DFT results

hybrid DFT (HSE06) gives thortveitite-type Cd2V2O7 (remark: without LO-TO splitting) a maximum zone-center phonon frequency (no LO-TO splitting) of 957 1/cm.

DFT (r2SCAN) predicts that behierite (TaBO4) (remark: without LO-TO splitting) has a maximum zone-center phonon frequency (no LO-TO splitting) of 1003 1/cm.

hybrid DFT (HSE06) predicts that monoclinic HfO2 (P21/c) (remark: without LO-TO splitting) has a maximum zone-center phonon frequency (no LO-TO splitting) of 774 1/cm. Experimentally, it has a highest zone-centre phonon of 774 cm⁻¹ (monoclinic, highest Raman-active mode, Raman spectroscopy).

r²SCAN0 predicts that Ba7PbAl16O32 (P3) (remark: without LO-TO splitting) has a maximum zone-center phonon frequency (no LO-TO splitting) of 952 1/cm.